First-principles data

When RhSn2 in I4/mcm is calculated with r2SCAN, the density of states within about 0.4 eV of the Fermi level is 0.370 states/eV per atom.